Computed values

HSE06 predicts that Pd replacing Sb (PdSb) in SnSb2Te4 (space group R-3m, rhombohedral) (1 in every 8 substituted) has a theoretical largest gap near EF of 0.263 eV and a theoretical energy separation between the highest filled and lowest empty states of 0.000 eV.
HSE06 gives a neutral Pb vacancy (next to 4 S and 2 Se) in Pb4S3Se (space group P-1) (32-atom cell) a theoretical largest gap near EF of 1.041 eV and a theoretical energy separation between the highest filled and lowest empty states of 0.000 eV.
r2SCAN+D3(BJ)-ATM gives Br replacing Te (BrTe) in CdAlBiTe (space group R3m, rhombohedral) (1 in every 7 substituted) a theoretical largest gap near EF of 0.370 eV and a theoretical energy separation between the highest filled and lowest empty states of 0.000 eV.
Experiment gives CdTe (β, F-43m) a band gap of 1.44 eV (300 K). r2SCANh predicts that cinnabar-type cadmium telluride (space group P3121, trigonal) has a theoretical largest gap near EF of 1.031 eV and a theoretical energy separation between the highest filled and lowest empty states of 1.031 eV.